Computed values

According to r²SCAN, the point defect La_C in diamond (C) (q = -1) has a distance from La to C (the 4 nearest C) of 2.05 Å and a stretching force constant between La and C (the 4 nearest C) of 22.1 eV/Å².